Computed values

compound	case	method	remark	result
a-InGaZnO4 cooled at a rate of 3 × 10¹² K/s	O atom (bonded to 1 In, 1 Ga and 1 Zn at 1.83 to 2.05 Å), quenched structure 3, no defects	DFT (r2SCAN)	such values missed their lab check; a learned potential made the glass	¹⁷O NMR quadrupolar coupling parameter C_Q 5.91 MHz; η_Q 0.34
α-cristobalite SiO2(101) terminated by 4.9 non-geminal single silanol groups per nm²	reaction O-H* + Hf(MeCp)2Me(OMe) → O-Hf(MeCp)2Me* + MeOH (first ligand exchange), lateral cell area of 1.63 nm²	r2SCAN+rVV10	-	bond distance of the new Hf-O bond in the product state 2.01 Å